Simulation summary

| Compound | Symmetry | System | Method | Remark | Result |
|---|---|---|---|---|---|
| Zn₂GaAl₃O₈ (zinc gallium aluminum oxide) | Cm | - | LDA | doubtful | directional harmonic mean hole mass ⟨1/mh*⟩⁻¹ 1.482 m₀ |
| Pb₂TiSnO₆ (lead titanium tin oxide) | P4mm | - | PBEsol+U | - | directional harmonic mean hole mass ⟨1/mh*⟩⁻¹ 0.705 m₀ |
| SrAl₂HfO₆ (strontium aluminum hafnium oxide) | Imm2 | - | PBE | doubtful | directional harmonic mean hole mass ⟨1/mh*⟩⁻¹ 1.216 m₀ |
| CsLiH₄SO₅ | Cm | biaxial ε∥ = -1.5%, (001) plane | r2SCAN+rVV10 | - | directional harmonic mean hole mass ⟨1/mh*⟩⁻¹ 3.163 m₀ |
| MgZnGa₄O₈ (magnesium zinc gallium oxide) | F4̄3m | - | PBEsol | - | directional harmonic mean hole mass ⟨1/mh*⟩⁻¹ 2.391 m₀ |
| CsTlTiF₆ (cesium thallium titanium fluoride) | P3m1 | uniaxial strain ∥ [112̄0]: -3% | PBEsol | doubtful | directional harmonic mean hole mass ⟨1/mh*⟩⁻¹ 2.545 m₀ |
| NaNbSe₂ (sodium niobium selenide) | P6₃/mmc | biaxial ε∥ = -1.2%, (0001) plane | PBE | doubtful | directional harmonic mean hole mass ⟨1/mh*⟩⁻¹ 0.810 m₀ |
| Lu₂CH₂ | I4̄m2 | in the unit cell of Y₂CH₂ | PBEsol | - | directional harmonic mean hole mass ⟨1/mh*⟩⁻¹ 0.484 m₀ |
| Ge₄S₂SeTe | Pm | biaxial ε∥ = +2%, (001) plane | rev-vdW-DF2 | - | directional harmonic mean hole mass ⟨1/mh*⟩⁻¹ 0.899 m₀; strain-induced change in total energy 4.481 meV per atom; average in-plane stress (σxx + σyy)/2 (tensile > 0) 1.493 GPa |
| Ge₂ZrTiO₆ | P4mm | - | r2SCAN | - | directional harmonic mean hole mass ⟨1/mh*⟩⁻¹ 0.688 m₀ |
| ScInGa₂O₆ (scandium indium gallium oxide) | P3̄m1 | applied [0001]–[11̄00] shear of +3% | LDA | - | directional harmonic mean hole mass ⟨1/mh*⟩⁻¹ 1.932 m₀ |
| AlPN₂ | R3m | - | LDA | - | directional harmonic mean hole mass ⟨1/mh*⟩⁻¹ 0.459 m₀ |
| NaLaHfZrO₆ | F4̄3m | in the unit cell of NaLaHfTiO₆ | r2SCAN | doubtful | directional harmonic mean hole mass ⟨1/mh*⟩⁻¹ 1.384 m₀ |
| Ga₃AlP₄ (gallium aluminum phosphide) | Amm2 | P = 1.5 GPa | GLLB-SC | - | directional harmonic mean hole mass ⟨1/mh*⟩⁻¹ 0.275 m₀ |
| Si₂GeN₄ | P2₁/m | - | PBEsol | - | directional harmonic mean hole mass ⟨1/mh*⟩⁻¹ 1.115 m₀ |
| Ga₈P₅As₃ | Pm | - | PBE | - | directional harmonic mean hole mass ⟨1/mh*⟩⁻¹ 0.166 m₀ |
| MgY2Te4 | P-6m2 | +2% biaxial strain in the (0001) plane | r2SCAN | - | directional harmonic mean hole mass ⟨1/mh*⟩⁻¹ 0.794 m₀; strain-induced change in total energy 5.895 meV per atom; average in-plane stress (σxx + σyy)/2 (tensile > 0) 1.152 GPa |
| AlNO₄ | P3₁21 | applied [0001]–[11̄00] shear of +3% | GLLB-SC | doubtful | directional harmonic mean hole mass ⟨1/mh*⟩⁻¹ 6.066 m₀ |
| GeSi₂O₆ | C2 | - | PBEsol | doubtful | directional harmonic mean hole mass ⟨1/mh*⟩⁻¹ 3.397 m₀ |
| Mo₃WS₈ (molybdenum tungsten sulfide) | Imm2 | biaxial ε∥ = +0.5%, (010) plane | GFN1-xTB (tight binding) | doubtful: it relaxed to a cell whose proportions differ from the given one's by over 8% | directional harmonic mean hole mass ⟨1/mh*⟩⁻¹ 0.916 m₀; strain-induced change in total energy 0.549 meV per atom; average in-plane stress (σxx + σyy)/2 (tensile > 0) 0.983 GPa |
| tungsten(IV) oxide | P6₃/mmc | - | LDA | - | directional harmonic mean hole mass ⟨1/mh*⟩⁻¹ 0.425 m₀ |
| WMoS4 | R3m | +2% uniaxial strain along [11-20] | GFN1-xTB (tight binding) | doubtful: it relaxed to a cell whose proportions differ from the given one's by over 8% | directional harmonic mean hole mass ⟨1/mh*⟩⁻¹ 0.635 m₀; strain-induced change in total energy 3.344 meV per atom; stress along the uniaxial loading direction (positive for tension) 3.075 GPa |
| Ba2LaAg5Se6 | C2/m | - | PBEsol | - | directional harmonic mean hole mass ⟨1/mh*⟩⁻¹ 0.464 m₀ |
| Al₅InN₆ (aluminum indium nitride) | P31m | - | r2SCAN | doubtful | directional harmonic mean hole mass ⟨1/mh*⟩⁻¹ 0.716 m₀ |
| MoSnS₄ (molybdenum tin sulfide) | P6̄m2 | - | r2SCAN+D3(BJ) | doubtful: the gap is so narrow that the bands may be inverted | directional harmonic mean hole mass ⟨1/mh*⟩⁻¹ 0.933 m₀ |
| β-dimagnesium diphosphate | C2/m | biaxial ε∥ = -0.8%, (001) plane | PBE+D3(BJ) | doubtful | directional harmonic mean hole mass ⟨1/mh*⟩⁻¹ 2.216 m₀ |
| MgZnO2 | P3m1 | +1.5% biaxial strain in the (0001) plane | PBE | - | directional harmonic mean hole mass ⟨1/mh*⟩⁻¹ 1.127 m₀ |
| CuH₂AsO₄ | Pna2₁ | uniaxial strain ∥ [010]: -1% | PBE | doubtful: the gap is so narrow that the bands may be inverted | directional harmonic mean hole mass ⟨1/mh*⟩⁻¹ 4.278 m₀ |
| ZrSiC₂ | P6₃mc | - | PBE | doubtful | directional harmonic mean hole mass ⟨1/mh*⟩⁻¹ 0.801 m₀ |
| Ti₅SiN₈ | I4̄ | uniaxial strain ∥ [100]: +2% | PBE | - | directional harmonic mean hole mass ⟨1/mh*⟩⁻¹ 1.387 m₀; strain-induced change in total energy 0.911 meV per atom; stress along the uniaxial loading direction (positive for tension) 1.205 GPa |
| W3MoSe8 | P-6m2 | +3% uniaxial strain along [11-20] | LDA | - | directional harmonic mean hole mass ⟨1/mh*⟩⁻¹ 0.871 m₀ |
| Cd₂Zn₃SeTe₄ | R3m | uniaxial strain ∥ [11̄00]: -1.6% | PBEsol | - | directional harmonic mean hole mass ⟨1/mh*⟩⁻¹ 0.215 m₀; strain-induced change in total energy 1.365 meV per atom; stress along the uniaxial loading direction (positive for tension) -0.855 GPa |